DFT results

When tetragonal As1 Ba4 Br1 Te2 [No. 139] is calculated with r2SCANh, the magnetic moment per atom is 0.00 Bohr magnetons per atom.

We ran r2SCAN+U on tetragonal As1 Cr1 O6 Sn1 [No. 102] and found that its magnetic moment per atom is 0.00 Bohr magnetons per atom.

We ran r2SCAN on triclinic Li1 Mg1 O16 Sn2 Ta3 W1 [No. 1] and found that its magnetic moment per atom is 0.00 Bohr magnetons per atom.

We ran PBEsol on Mg3Sb2 [P31m] and found that its magnetic moment per atom is 0.00 Bohr magnetons per atom.

We ran r2SCAN+rVV10 on rhombohedral Bi13 In13 Rh1 [No. 146] and found that its magnetic moment per atom is 0.00 Bohr magnetons per atom.

When cubic Ge8 Ru15 Ti9 [No. 216] is calculated with r2SCAN, the magnetic moment per atom is 0.07 Bohr magnetons per atom.

We ran r2SCAN on Li2HgSiO4 [I-42m] and found that its magnetic moment per atom is 0.00 Bohr magnetons per atom.

When monoclinic Hf8 N2 O1 [No. 12] is calculated with r2SCAN, the magnetic moment per atom is 0.00 Bohr magnetons per atom.

When trigonal C12 Cs1 Hf16 Sb8 [No. 164] is calculated with r2SCAN+rVV10, the magnetic moment per atom is 0.00 Bohr magnetons per atom.

When tetragonal As4 Ba4 Zr1 [No. 137] is calculated with r2SCAN+rVV10, the magnetic moment per atom is 0.00 Bohr magnetons per atom.

When triclinic Ag31 Cu15 Hg2 O64 P16 [No. 1] is calculated with r2SCAN (remark: the magnetic order is undecided), the magnetic moment per atom is 0.00 Bohr magnetons per atom.

When monoclinic Nb4 O10 Rb1 [No. 14] is calculated with r2SCAN (remark: the magnetic order is undecided), the magnetic moment per atom is 0.06 Bohr magnetons per atom.

We ran HSE06 on trigonal Li6 O2 Te1 [No. 162] and found that its magnetic moment per atom is 0.00 Bohr magnetons per atom.

We ran r2SCAN on Lu5Cu4Zr10N20 [Cm] (remark: the magnetic order is undecided) and found that its magnetic moment per atom is 0.03 Bohr magnetons per atom.

When monoclinic Na4 O6 Te1 Zn1 [No. 12] is calculated with HSE06, the magnetic moment per atom is 0.00 Bohr magnetons per atom.

We ran r2SCAN+rVV10 on hexagonal O25 Sr10 V6 [No. 174] and found that its magnetic moment per atom is 0.00 Bohr magnetons per atom.